Calculated properties

- two-dimensional WSe2 monolayer, recoil ejection of Se from the surface, kick 25° from the outward normal at a random open azimuth to the Se atom, which has 3 Se-W bonds to the surface and is outermost, 1.51 nm² cell at 0 K, one trajectory after a recoil of 6.472 eV: r²SCAN molecular dynamics displacement of Se along the outward surface normal after 244.56 fs 3.55 Å